DFT results

Calculations on GeSiC (space group P-3m1) ((0001)-plane biaxial strain: -3.6%) with GFN1-xTB (tight binding) yield a DOS within ~0.2 eV of EF of 0.257 states/eV per atom, an elastic strain energy of 42.31 meV atom⁻¹ and an average in-plane stress (tensile positive) of -9.335 GPa.
With LDA, we obtain for Zr4P3O (space group Cmmm) a DOS within ~0.2 eV of EF of 0.499 states/eV per atom.
Calculations on In4Sb3Se (space group Cmmm) with SCAN yield a DOS within ~0.2 eV of EF of 0.490 states/eV per atom.
With WC, we obtain for CuZnO2 (space group P3m1) a DOS within ~0.2 eV of EF of 0.687 states/eV per atom and a ⟨vF⟩ of 2.130 10⁵ m/s.
With r²SCAN, we obtain for FePt2Zn (space group P4/mmm) (+2.4% biaxial strain in the (001) plane, other dimensions held) a DOS within ~0.2 eV of EF of 0.445 states/eV per atom, a ⟨vF⟩ of 5.615 10⁵ m/s, a near-EF spin polarization of -55.60 %, a maximum site-projected spin moment of 3.344 μ_B, an elastic strain energy of 20.96 meV atom⁻¹ and an average in-plane stress (tensile positive) of 9.443 GPa.
Calculations on Pd3Cu3Ga2 (space group Pmmm) with BEEF-vdW yield a DOS within ~0.2 eV of EF of 0.311 states/eV per atom.
With GGA-PBEsol, we obtain for Fe3Pt4In (space group Pmmm) (fixed Fe3Pt4Al cell) a DOS within ~0.2 eV of EF of 0.638 states/eV per atom, a near-EF spin polarization of -42.56 %, a maximum site-projected spin moment of 2.856 μ_B, an E_MCA (positive: easy axis, negative: easy plane) of -0.376 meV atom⁻¹, a magnetocrystalline anisotropy energy density (positive for an easy axis) of -4.431 MJ/m³ and an orbital part of the moment on the most strongly magnetic element of 0.066 μ_B.
With PBEsol+D3(BJ), we obtain for CsCd4Bi3 (space group P4/mmm) (remark: doubtful: it relaxed to a cell whose proportions differ from the given one's by over 8%) a DOS within ~0.2 eV of EF of 0.209 states/eV per atom.
Calculations on D022 VAl3 (applied [100]–[001] shear of +2.4%) with GGA-PBEsol yield a DOS within ~0.2 eV of EF of 0.256 states/eV per atom, a ⟨vF⟩ of 1.992 10⁵ m/s, an elastic strain energy of 2.767 meV atom⁻¹ and a shear stress of 2.551 GPa.
Calculations on YHg2Ga2 (space group I4/mmm) (fixed YZn2Ga2 cell) with MS-PBEl yield a DOS within ~0.2 eV of EF of 0.244 states/eV per atom.
With HSEsol, we obtain for hcp Al (space group P6_3/mmc) a DOS within ~0.2 eV of EF of 0.358 states/eV per atom and a ⟨vF⟩ of 16.85 10⁵ m/s.
With LDA, we obtain for Ti4MoCo3 (space group P4/mmm) a DOS within ~0.2 eV of EF of 0.948 states/eV per atom.
With HISS, we obtain for Se (space group Pm-3m) a DOS within ~0.2 eV of EF of 0.423 states/eV per atom and a ⟨vF⟩ of 18.34 10⁵ m/s.
Calculations on K2Au (space group P6/mmm) (fixed K2Cu cell) with r²SCAN yield a DOS within ~0.2 eV of EF of 0.372 states/eV per atom, a ⟨vF⟩ of 6.491 10⁵ m/s, a C11 of 9.06 GPa, a C12 of 19.05 GPa, a C13 of 0.98 GPa and a C33 of 24.23 GPa.
With HSE, we obtain for VPd2 (space group Immm) ((010)-plane biaxial strain: +2%) a DOS within ~0.2 eV of EF of 0.653 states/eV per atom, a ⟨vF⟩ of 5.038 10⁵ m/s, an elastic strain energy of 5.105 meV atom⁻¹ and an average in-plane stress (tensile positive) of 2.698 GPa.
Calculations on SrAg3 (space group P6_3/mmc) with r²SCAN (remark: doubtful) yield a DOS within ~0.2 eV of EF of 0.301 states/eV per atom.
With r²SCAN, we obtain for W2Ru (space group P-3m1) a DOS within ~0.2 eV of EF of 1.001 states/eV per atom, a G_VRH of 85.15 GPa, a Young's modulus E in the Hill approximation of 234.0 GPa, a C11 of 461.7 GPa, a C12 of 282.4 GPa and a C13 of 201.7 GPa.
With r²SCAN, we obtain for WCo2 (space group Fd-3m) (spins alternating (001) planes) a DOS within ~0.2 eV of EF of 1.095 states/eV per atom and a maximum site-projected spin moment of 1.058 μ_B.
With HSE, we obtain for NiCu6 (space group C2/m) (uniaxially strained by -1.5% along [010]) a DOS within ~0.2 eV of EF of 0.289 states/eV per atom, an elastic strain energy of 0.877 meV atom⁻¹ and a uniaxial tensile stress (negative in compression) of -1.772 GPa.
Calculations on Ta3VC4 (space group Pm-3m) with GGA-PBEsol yield a DOS within ~0.2 eV of EF of 0.434 states/eV per atom.
With r²SCAN+rVV10, we obtain for a 2D slab of HfZrTaS6 (+1.2% in-plane biaxial strain) a DOS within ~0.2 eV of EF of 0.365 states/eV per atom.
With rev-vdW-DF2, we obtain for TaWAl6 (space group C2/m) a DOS within ~0.2 eV of EF of 0.408 states/eV per atom.
With GGA-PBEsol, we obtain for B19 TiPt (biaxially strained by +2% in the (100) plane, cell otherwise fixed) a DOS within ~0.2 eV of EF of 1.076 states/eV per atom, a ⟨vF⟩ of 3.033 10⁵ m/s, an elastic strain energy of 16.45 meV atom⁻¹ and an average in-plane stress (tensile positive) of 8.560 GPa.
With GGA-PBEsol, we obtain for Hf2Ti2In (space group Pmmm) ((001)-plane biaxial strain: -1%) a DOS within ~0.2 eV of EF of 1.331 states/eV per atom and an average in-plane stress (tensile positive) of -1.258 GPa.